Simulation summary

With r2SCAN on HSE06 geometries, we obtain for a pair made of a fluorine interstitial defect and a substitutional zinc dopant (F_i–Zn_Si) in silicon (Si) (charge 0, spin 1/2, about Cs symmetry, nucleus: Si with 4 Si at 2.35 to 2.36 Å, 3.68 Å from the atom with the most spin) (remark: the isotropic part lacks core polarization) a ²⁹Si isotropic hf coupling (A_xx + A_yy + A_zz)/3 of -24.6 MHz and a ²⁹Si anisotropic hyperfine parameter b (with A∥ = a + 2b) of -5.83 MHz.

Calculations on a tantalum interstitial defect (Ta_i) in beta-silicon nitride (charge 0, spin 1/2, about S6 symmetry, nucleus: Si with 4 N at 1.72 to 1.74 Å, 4.55 Å from the atom with the most spin, mean of 6 alike) with DD-PBE0 on HSE06 geometries (remark: the isotropic part lacks core polarization) yield a ²⁹Si isotropic hf coupling (A_xx + A_yy + A_zz)/3 of 0.69 MHz and a ²⁹Si anisotropic hyperfine parameter b (with A∥ = a + 2b) of -0.18 MHz.

With DD-PBE0 on HSE06 geometries, we obtain for a missing nitrogen atom (v_N) in disilicon dinitride oxide (Si2N2O) in Cmc21 (charge -2, spin 1/2, about C1 symmetry, nucleus: Si with 1 O at 1.63 Å and 3 N at 1.72 to 1.74 Å, 5.13 Å from the atom with the most spin) (remark: the isotropic part lacks core polarization) a ²⁹Si isotropic hf coupling (A_xx + A_yy + A_zz)/3 of -39.9 MHz and a ²⁹Si anisotropic hyperfine parameter b (with A∥ = a + 2b) of -1.70 MHz.

Calculations on interstitial N in 3C-SiC in F-43m (3C polytype, charge 0, spin 1/2, about C2v symmetry, nucleus: Si with 4 C at 1.88 to 1.89 Å, 3.1 Å from the atom with the most spin, mean of 2 alike) with PBEsol on HSE06 geometries (remark: the isotropic part lacks core polarization) yield a ²⁹Si isotropic hf coupling (A_xx + A_yy + A_zz)/3 of -7.07 MHz and a ²⁹Si anisotropic hyperfine parameter b (with A∥ = a + 2b) of -0.54 MHz.

Calculations on a pair made of carbon on the silicon site and boron on the silicon site (C_Si–B_Si) in quartz (silica) in P3221 (charge 0, spin 1/2, about C1 symmetry, nucleus: Si with 4 O at 1.60 to 1.66 Å, 1.66 Å from the atom with the most spin) with DD-PBE0 on HSE06 geometries (remark: the isotropic part lacks core polarization) yield a ²⁹Si isotropic hf coupling (A_xx + A_yy + A_zz)/3 of 41.6 MHz and a ²⁹Si anisotropic hyperfine parameter b (with A∥ = a + 2b) of 0.84 MHz.